DFT results

1. OH-terminated m-ZrO2(-111) (4.5 bridging OH nm⁻²), F atom (bonded to S, and to Zr of the surface) of intact adsorbed SF6, coverage 0.75 × 10¹⁴ cm⁻²: r2SCAN+rVV10 F–S bond length 1.60 Å, adsorbate–substrate bond distance d(F–Zr) 2.68 Å, z coordinate relative to the highest non-hydrogen atom of the slab without adsorbate 1.0 Å